Simulation summary

According to r2SCAN+rVV10, Sr$_{3}$Te$_{2}$Se (space group Immm) has a mean Sr Bader volume of 20.3 Å³, a mean Te Bader volume of 51.8 Å³ and a mean Se Bader volume of 44.3 Å³.
According to r2SCAN shifted to the HSE06 gap, Y2Cu(SO4)2(TeO3)2 (space group P-1) has a direct absorption edge (α = 1 μm⁻¹) of 4.69 eV, a calculated optical absorption onset relative to E$_{g}$ of 0.34 eV, a direct absorption edge (α = 10 μm⁻¹) of 6.55 eV, a direct absorption coefficient at 589 nm of 0.00 per μm and a theoretical maximum power conversion efficiency of a 0.5 μm thick solar cell from direct absorption of 0.0 %.
At the DFT (r2SCAN) level, TiTaV$_{4}$ (space group F$\bar{4}$3m) shows an ε$_{2}$^inter(3 eV) of 17 and an ε$_{2}$^inter(5 eV) of 11.
According to r2SCAN+U, MnRhTaO$_{6}$ (space group P4$_{2}$nm) has a bulk modulus of 246 GPa.
At the r2SCAN+U level, BaCuOsO$_{5}$ (space group C2/c) shows a total DOS at the Fermi energy calculated with SOC of 0.34 per eV per atom.
According to DFT (r2SCAN), Hf4NiN2 (space group Cmcm) has a worst-axis resistivity scaling figure of merit ρ$_{0}$ × λ of 33.4 ×10⁻¹⁶ Ω m².
According to hybrid DFT (HSE06), Rb$_{4}$CaNp$_{3}$O$_{12}$ (space group Im$\bar{3}$m) has a calculated bandgap energy of 3.57 eV.
According to DFT (r2SCAN), NiRuAs$_{4}$ (space group P2/m) has a principal component of the electric field gradient at the nickel site of 2.04 ×10²¹ V/m², a (V$_{xx}$ − V$_{yy}$)/V$_{zz}$ at the Ni site of 0.03, a Ni NQCC (absolute value) of 8.01 MHz, a maximum nickel nuclear quadrupole resonance (NQR) frequency of 4.00 MHz, a principal component of the electric field gradient at the ruthenium site of 13.4 ×10²¹ V/m² and a (V$_{xx}$ − V$_{yy}$)/V$_{zz}$ at the Ru site of 0.67.
According to r2SCAN+rVV10, FrAmTe$_{2}$ (space group R$\bar{3}$m) has a cell volume per atom of 41.8 Å3/atom.
According to r2SCAN shifted to the HSE06 gap, Ag$_{2}$PbO$_{2}$ (space group C2/c) has a long-wavelength limit of the optical refractive index n$_{∞}$ of 2.51, an ion-clamped dielectric constant of 6.30, a 589 nm refractive index of 2.71, a double refraction at long wavelengths of 0.064, a birefringence Δn at 589 nm of 0.087 and a direct absorption edge (α = 1 μm⁻¹) of 2.95 eV.
According to r2SCAN+rVV10, YScTe$_{2}$ (space group R$\bar{3}$m) has a wavelength of the reflectance dip of 510 nm and a dip reflectance of 8 %.
According to DFT (r2SCAN), Ba$_{2}$YAg$_{5}$S$_{6}$ (space group C2/m) has a hole effective mass along the b axis of 0.61 m_0, a hole effective mass at 25° from the c axis of 1.4 m_0 and a hole eff. mass (25° from bc-plane normal) of 2.6 m_0.
At the DFT (r2SCAN) level, Y$_{6}$MgSn$_{2}$S$_{14}$ (space group P3) shows a C15 of -0.7 GPa.
According to r2SCAN+rVV10, Sr$_{4}$GaBi$_{4}$ (space group P4$_{2}$/nmc) has an ε$_{2}$^inter(0.5 eV) of 17, an ε$_{2}$^inter(0.75 eV) of 10, an ε$_{2}$^inter(1 eV) of 6.3, an ε$_{2}$^inter(1.25 eV) of 3.8, an ε$_{2}$^inter(1.5 eV) of 4.7 and an ε$_{2}$^inter(2 eV) of 7.2.
At the r2SCAN+rVV10 level, Tl$_{5}$ScSe$_{4}$ (space group C2/m) shows a d$_{NN}$(Sc–Se) of 2.74 Å and a d$_{NN}$(Tl–Se) of 2.90 Å.
According to DFT (r2SCAN), orthorhombic AuHf3N (space group Cmcm) has an ε$_{2}$^inter(0.5 eV) of 30, an ε$_{2}$^inter(0.75 eV) of 25, an ε$_{2}$^inter(1 eV) of 28, an ε$_{2}$^inter(1.25 eV) of 24, an ε$_{2}$^inter(1.5 eV) of 18 and an ε$_{2}$^inter(2 eV) of 19.